intermetallic Sr2Pt3Al8 (P4_2/nmc, No. 137); r2SCAN; states at Fermi level with spin-orbit coupling: 0.22 per eV per atom